| compound | symmetry | case | method | remark | specific surface energy [J m-2] |
|---|---|---|---|---|---|
| Ti4GeN3 | P63/mmc | (10-11) surface | r2SCAN meta-GGA | - | 1.84 |
| Bi$_3$InTa$_4$O$_{16}$(100) slab | P2 | - | r2SCAN meta-GGA | may be polar | 1.50 |
| Sr2Si3 | Cmcm | (010) surface | r2SCAN meta-GGA | - | 0.46 |
| Th3In | Pm-3m | (110) surface | r2SCAN+rVV10 | - | 1.49 |
| Al$_4$Se$_3$(100) slab | Pnnm | - | r2SCAN+rVV10 | - | 0.45 |
| ZrTa2C3 | Immm | (010) surface | r2SCAN meta-GGA | - | 1.70 |
| Bi2MgSnO6 | P21/c | (110) surface | r2SCAN+rVV10 | - | 1.17 |
| VW$_2$Mo$_2$(310) slab | C2/m | - | r2SCAN meta-GGA | - | 3.42 |
| LuPtSn | P-62m | (11-21) surface | r2SCAN meta-GGA | - | 1.14 |
| Al$_3$BN$_4$(10$\bar{1}$) slab | Cm | - | r2SCAN meta-GGA | - | 2.03 |
| MgHg$_3$Te$_4$(210) slab | P$\bar{4}$3m | - | r2SCAN+rVV10 | - | 0.30 |
| Sc$_2$IrO$_6$(110) slab | P4$_2$/mnm | - | r2SCAN meta-GGA | - | 0.98 |